DFT results

silicon nitride wet-etch step in which water, aided by H3PO4, cleaves the Si-N bond of the model cluster Si(NH2)2(OH)-NHSiH3 in aqueous solution, 3 further explicit waters, etchant at 1 mol/L, associative path | r²SCAN-D4/SMD//B3LYP-D4 (remark: this method missed its lab check; in ωB97M-V/SMD it lies below a neighboring minimum, so is no barrier from that side) | Gibbs energy of the sixth transition state relative to the separated reactants (H transfer, 25 °C) -33.8 kJ/mol | Gibbs energy of the seventh transition state relative to the separated reactants (H transfer, 25 °C) -37.5 kJ/mol
Si–N bond cleavage by HF together with H3O⁺ in the silicon nitride cluster model Si(NH2)3-NHSi(NH2)3 in aqueous solution, 3 further explicit waters, etchant at 1 mol/L, its parts already together, associative path | PBE0-D3(BJ)/SMD//B3LYP-D4 (remark: this method missed its lab check; in ωB97M-V/SMD it lies below a neighboring minimum, so is no barrier from that side) | Gibbs energy of the sixth transition state relative to the separated reactants (H transfer, 25 °C) -133.1 kJ/mol
the aqueous cleavage of the Si-N bond of SiF3-N(SiH3)2 (a cluster model of silicon nitride) by NH2O⁻, 3 further explicit waters, etchant at 1 mol/L, associative path | LC-ωPBE-D3(BJ)/SMD//B3LYP-D4 (remark: this method missed its lab check; in ωB97M-V/SMD it lies below a neighboring minimum, so is no barrier from that side) | Gibbs energy of the sixth transition state relative to the separated reactants (Si-N breaks, 25 °C) -65.9 kJ/mol